Crystal & Symmetry & Theory & Volumetric mass density [g/cc] & avg. NN distance r_NN [Å] & a-axis length [Å] & Cell length c [Å] & Mean distance between the Sb site and its first-shell neighbors [Å] \\
\hline
Ba₃As₂Sb & No. 189 & DFT (r2SCAN) & 4.863 & 3.035 & 8.973 & 6.696 & 2.822 \\